Simulation summary

- MgPtAsO6 in P-31c: DFT (r2SCAN) root-mean-square displacement of magnesium along the c axis at 298 K 0.078 Å, u_rms of Mg perpendicular to c at 298 K 0.077 Å, root-mean-square displacement of platinum along the c axis at 298 K 0.059 Å, u_rms of Pt perpendicular to c at 298 K 0.048 Å, root-mean-square displacement of arsenic along the c axis at 298 K 0.062 Å, u_rms of As perpendicular to c at 298 K 0.057 Å
- La3BiO7 in Cmcm: DFT (r2SCAN) u_rms(La) along a at 298 K 0.073 Å, root mean square displacement (RMSD) of La along the crystallographic b axis at 298 K 0.091 Å, root-mean-square displacement of lanthanum along the c axis at 298 K 0.071 Å, u_rms(Bi) along a at 298 K 0.057 Å, root mean square displacement (RMSD) of Bi along the crystallographic b axis at 298 K 0.065 Å, root-mean-square displacement of bismuth along the c axis at 298 K 0.055 Å